oxygen vacancy with incorporated fluorine near the interface between amorphous HfO2 and the amorphous In2O3 beneath it (1.3 Å into the amorphous In2O3 from interface 1) was studied in DFT-HSE06 (remark: one site in one model; a nearby site is lower; a lower state of another sort isn't counted; a lower structure may be missing; not checked against measurements), where its binding energy (positive if bound) relative to interstitial F 5.8 Å into the amorphous In2O3 (Fermi level at the VBM of amorphous In2O3) equals 1.09 eV and its binding energy (positive if bound) relative to interstitial F 5.8 Å into the amorphous In2O3 (Fermi level at mid-gap of amorphous In2O3) equals 1.09 eV.